Co at the [0001] Σ13 (31-40) symmetric tilt grain boundary in hcp Ru (substituting on the most open Ru site, one solute atom per 0.83 nm²) was studied in r2SCAN meta-GGA (remark: this method missed its lab check), where its segregation energy from a substitutional site in bulk Ru (negative if bound) equals -0.10 eV.